DFT results

* amorphous SiO2 with 4.1 OH per nm², trimethylaluminium adsorbed on a full inhibitor layer of acetic acid (bound by AcOH + OH* → C2H3O2* + H2O; 3.4 per nm²), 1.45 nm² cell: ωB97M-V//r2SCAN+rVV10 (remark: not checked against measurements; one patch of a glass that a learned potential made; the slab has a lower form) molecular E<sub>ads</sub>, negative for exothermic adsorption -1.23 eV